DFT results

r2SCAN meta-GGA predicts that an O atom (neighbours Ga at 1.80 Å (which has 4 O), Zn at 1.91 Å (2 O), In at 2.12 Å (5 O); 3.22 Å from the defect) at an O vacancy (charge 0; the missing O was bonded to 2 In, 1 Ga and 1 Zn; nearest metals Ga at 1.6 Å, Zn at 1.7 Å, In at 2.5 Å, In at 3.2 Å and Ga at 3.8 Å) in amorphous InGaZnO4 of low density (5.24 g/cm³) (remark: such values missed their lab check; a learned potential made the glass; the sign means little, as η is near 1) has a quadrupole coupling C_Q of ¹⁷O of 2.78 MHz and a field-gradient asymmetry η of 0.99.
r²SCAN+rVV10 gives the reaction O-H* + WCl5 → O-WCl4* + HCl at a full inhibitor layer of bis(dimethylamino)dimethylsilane (bound by SiMe2(NMe2)2 + H* → SiC4H12N* + C2H7N; 2.1 per nm²) on amorphous SiO2 with 4.1 OH/nm² (simulation cell cross-section 1.45 nm²) (remark: an unconfirmed saddle; one patch of a glass that a learned potential made; the slab has a lower form) a reacting H-Cl distance at the transition state of 1.30 Å, a reacting W-O distance at the transition state of 1.87 Å, a reacting O-H distance at the transition state (shortest of 3) of 0.96 Å, a reacting O-H distance at the transition state (longest of 3) of 3.55 Å and a reacting W-Cl distance at the transition state of 2.65 Å.
LC-ωPBE-D3(BJ)/SMD//B3LYP-D4 predicts that the aqueous cleavage of the Hf-O bond of Hf(OH)3-OHf(OH)3 (a cluster model of HfO2) by HF2⁻ (3 further explicit waters, etchant at 1 mol/L, a path on which the metal first binds the new group) (remark: this method missed its lab check; includes the metal's uptake of water; the metal may hold too few waters; forms with a further bridge, which can be much lower, were left out) has a Gibbs energy of the third intermediate relative to the separated reactants (with the bond whole and a new group other than water on the metal, 25 °C) of -165.5 kJ/mol, a Gibbs energy of the fourth transition state relative to the separated reactants (Hf-O breaks, 25 °C) of -116.5 kJ/mol and a Gibbs energy of the product complex relative to the separated reactants (25 °C) of -121.8 kJ/mol.